First-principles data

formula & method & remark & ω$_{max}$(Γ) [cm-1] \\
\hline
L12 Ni$_{3}$Cr & DFT-PBEsol & without LO-TO splitting & 288 \\